1. a shorted capacitor of polar (Pca21) HfO2 (001) between Ti-ended TiN(111) electrodes, 8 cation planes thick, rock-salt TiN strained to fit the film, abrupt single-domain model, polarization counted from cubic fluorite, with 1 O removed for each outermost cation at its top interface, polarized away from the top interface, at the interface that the polarization points toward: r2SCAN+rVV10 (remark: not checked against measurements) number of contacts per unit area between film O and electrode Ti atoms 12.7 per nm², minimum O(film)–Ti(electrode) interatomic distance d_min 1.97 Å, mean interfacial bond length between film O and electrode Ti 2.12 Å, number of contacts per unit area between film Hf and electrode Ti atoms 28.0 per nm², minimum Hf(film)–Ti(electrode) interatomic distance d_min 2.84 Å, mean interfacial bond length between film Hf and electrode Ti 3.30 Å